First-principles data

* Al (Fm-3m), cleavage through a sheet of Nb on Al sites in the (111) plane, 3.63 Nb per nm² or 1 per 4 primitive cells of the plane, neutral cell, cut between atomic planes 2.30 Å apart: r2SCAN+rVV10 on r2SCAN geometries (remark: the same calculation in r2SCAN missed its lab check) change in the relaxed work of separation per Nb atom (its segregation energy from the crystal to the new surface, negative if it embrittles) 0.34 eV, relative change in the relaxed work of separation (from the pure crystal's) 8.9 %
* Co (P63/mmc), cleavage through a sheet of Nb on Co sites in the (0001) plane, 4.78 Nb per nm² or 1 per 4 primitive cells of the plane, neutral cell, cut between atomic planes 1.98 Å apart: DFT-PBEsol (remark: this method missed its lab check) change in the relaxed work of separation per Nb atom (its segregation energy from the crystal to the new surface, negative if it embrittles) -0.20 eV, relative change in the relaxed work of separation (from the pure crystal's) -3.0 %